Compound; Functional; Remark; Ea for hopping along the fast-diffusion direction [eV]
lone Cu ad-atom directly on InAs(110), with no layer in between; r²SCAN+rVV10; "this method missed its lab check on barriers; the adatom is metastable, as it's lower once it enters or rearranges the surface; a lower route may have been missed"; 0.354